crystal, symmetry, case, method, remark, result
Ru2Al3, I4/mmm, "dissolved Zr, rich limits set by the pure elements or spontaneous vacancies, ignoring other compounds", r2SCAN, this method missed its lab check; this route is in doubt, "Q (V_Ru mechanism, equilibrium, Ru-rich, from the most stable site) 8.36 eV; activation energy for Al-vacancy-mediated diffusion at equilibrium under Ru-rich conditions, referenced to the most stable site 3.47 eV; activation energy for Ru-vacancy-mediated diffusion at equilibrium under Al-rich conditions, referenced to the most stable site 3.51 eV; Q (V_Al mechanism, equilibrium, Al-rich, from the most stable site) 4.99 eV"
RuSi, Pm-3m, "dissolved Ni, rich limits set by the pure elements or spontaneous vacancies, ignoring other compounds", r2SCAN, this method missed its lab check; this route is in doubt, "Q (V_Ru mechanism, equilibrium, Ru-rich, from the most stable site) 4.43 eV; activation energy for Ru-vacancy-mediated diffusion at equilibrium under Si-rich conditions, referenced to the most stable site 4.09 eV"